First-principles data

cubic B1 La3 Pb1 (space group No. 221)
functional: r2SCAN meta-GGA
volume: 30.5 Å³/atom